DFT results

| Crystal | Symmetry | Theory | Remark | E_f [eV atom⁻¹] | experiment |
|---|---|---|---|---|---|
| CoAu2CuSn2 | #71 | PET-OMat-S (machine-learned potential) | not the ground state | -0.03 | - |
| YSc2AlN4 | R-3m | r²SCAN | - | -1.81 | - |
| CaCuO2 | #123 | r²SCAN | - | -1.99 | - |
| Li2TiTeO6 | #225 | LDA | doubtful: it includes the strain energy of another functional's geometry | -2.09 | - |
| RuCu3 | #221 | GGA-PBEsol | - | 0.30 | - |
| Hf4SnC2Se | #187 | optB86b-vdW | - | -1.05 | - |
| ordered Ta0.5Nb0.5As0.5P0.5 | #7 | SevenNet-l3i5 (machine-learned potential) | - | -0.79 | - |
| ordered In0.5Ga0.5As | #8 | r²SCAN | - | -0.39 | - |
| SrZn5 | #216 | HSE | - | -0.04 | - |
| ordered Ga0.5Al0.5BSb2 | #8 | GGA-PBEsol | - | 0.24 | - |
| Y2NiZnC | P4/mmm | r²SCAN | - | -0.41 | - |
| Hf3InN | #221 | rVV10 | - | -0.68 | - |
| ordered Al0.5In1.5SSe2 | #8 | r²SCAN | - | -0.77 | - |
| Zr2PdP3 | P-4m2 | GGA-PBEsol | - | -1.00 | - |
| CdO | Fm-3m | r2SCAN+D3(BJ) | - | -1.29 | formation enthalpy = -258.35 kJ/mol (monteponite) |
| ordered In0.25Ga0.5Al0.25As | #160 | SevenNet-0 (machine-learned potential) | - | -0.34 | - |